TiAgLiK₂S₄ (space group P1)
functional: r²SCAN
mixing enthalpy with respect to P1 K₂Ag₂TiS₄ and P1 K₂Li₂TiS₄: 6.297 meV/atom